Simulation summary

compound, space group, case, method, remark, substitution energy [eV]
Ti2GaC MAX phase, "P63/mmc, no. 194", "titanium-site molybdenum, 1 in every 16 substituted", MACE-MPA-0 (machine-learned potential), -, 0.84
TiPtNiZn, "I-4m2, no. 119", "titanium-site niobium, 1 in every 8 substituted", MACE-MPA-0 (machine-learned potential), -, 0.96
YIr2Si2, "Cmme, no. 67", "yttrium-site hafnium, 1 in every 6 substituted", LAK, doubtful: it includes the strain energy of another functional's geometry, 1.09
In3Al5P8, "R3m, no. 160", "aluminum-site titanium (site 4 of 5), 1 in every 20 substituted", r²SCAN, -, 0.81